| Compound | Space group | Case | Theory | Lattice constant a [Å] | Lattice constant b [Å] | Lattice constant c [Å] | Density [g/cm³] | Mean distance to the nearest neighbour [Å] | Shortest distance from N to its first shell of neighbours [Å] |
|---|---|---|---|---|---|---|---|---|---|
| orthorhombic Mg7SiN6 | Ibam, #72 | +1.6% (001) biaxial strain | GGA-PBE | 5.577 | 10.44 | 11.32 | 2.843 | 2.003 | 1.769 |